Hf3PdZn2 (P4mm); r2SCAN; electrons outside the atoms per formula unit: 0.30